Computed values

[DFT-r2SCAN] InGaZnO₄ in the amorphous state, In atom (bonded to 6 O; 3.17 Å from the defect) at interstitial H (charge -1; as H on metal; nearest metals Zn at 1.8 Å, In at 2.0 Å, Ga at 2.8 Å, Ga at 3.1 Å and In at 3.2 Å) (remark: such values missed their lab check, which had only other elements; a learned potential made the glass; usually not the lowest form at this charge): C_Q (e²qQ/h) of ¹¹⁵In = -260 MHz, EFG tensor asymmetry = 0.83